Simulation summary

Q: What does r2SCAN meta-GGA give for ScAu2Zn2Ga (P-3m1)?
A: The volume is 16.9 A^3/atom.